DFT results

* wurtzite ZnO (P63mc), Cu on Zn's site next to a vacancy of Zn, charge -2, spin 1/2, about Cs symmetry, nucleus: Zn with 4 O at 1.88 to 2.01 Å, 3.16 Å from the atom with the most spin, mean of 2 alike: DD-PBE0 on HSE06 geometries (remark: the isotropic part lacks core polarization) ⁶⁷Zn Fermi contact parameter a -3.23 MHz, ⁶⁷Zn anisotropic hyperfine constant b (A∥ = a + 2b) -0.40 MHz
* InGaZnO4 (indium gallium zinc oxide) (P2/m, #10), pair made of F in an interstitial position and a substitutional Mg impurity at the Zn site, Ga and Zn ordered in rows, charge 0, spin 1/2, about C1 symmetry, nucleus: Zn with 5 O at 1.96 to 2.08 Å, 2.08 Å from the atom with the most spin: HSE (remark: a lower, rearranged state exists; the isotropic part lacks core polarization) ⁶⁷Zn Fermi contact parameter a -24.6 MHz, ⁶⁷Zn anisotropic hyperfine constant b (A∥ = a + 2b) 1.32 MHz